Simulation summary

Re_2/θ-TaN(0001) with 1 ML NH occupying the next N sites, most favorable stacked or standing-up configuration by PBEsol (remark: an idealized termination) -> shortest Re-Re distance within the cluster 2.15 Å, shortest distance to a surface N atom 2.00 Å, net Bader charge on the cluster 0.71 e, net Hirshfeld spin moment on the cluster 1.4 μB, adhesion energy against the free cluster frozen in this shape (positive if bound) 4.97 eV
3-atom Re cluster on α-cristobalite SiO2(101) at 4.9 F nm⁻², most favorable stacked or standing-up configuration by r2SCAN+rVV10 -> shortest Re-Re distance within the cluster 2.19 Å, shortest distance to a surface F atom 2.40 Å, net Bader charge on the cluster 0.13 e, net Hirshfeld spin moment on the cluster 1.2 μB, adhesion energy against the free cluster frozen in this shape (positive if bound) 0.79 eV
cluster of 4 Re atoms on the bare NiAl(110) surface, most favorable stacked or standing-up configuration by r2SCAN+rVV10 -> shortest Re-Re distance within the cluster 2.27 Å, shortest distance to a surface Ni atom 2.46 Å, net Bader charge on the cluster -0.94 e, net Hirshfeld spin moment on the cluster 0.5 μB, adhesion energy against the free cluster frozen in this shape (positive if bound) 9.59 eV
Re2 cluster on Al(111), lowest-energy flat-lying configuration by r2SCAN+rVV10 -> shortest Re-Re distance within the cluster 2.35 Å, shortest distance to a surface Al atom 2.43 Å, net Hirshfeld spin moment on the cluster 1.8 μB, adhesion energy against the free cluster frozen in this shape (positive if bound) 7.72 eV
cluster of 4 Re atoms on the bare TaC(100) surface, most favorable stacked or standing-up configuration by r2SCAN+rVV10 -> shortest Re-Re distance within the cluster 2.38 Å, shortest distance to a surface C atom 2.05 Å, net Bader charge on the cluster 0.07 e, net Hirshfeld spin moment on the cluster 1.5 μB, adhesion energy against the free cluster frozen in this shape (positive if bound) 11.23 eV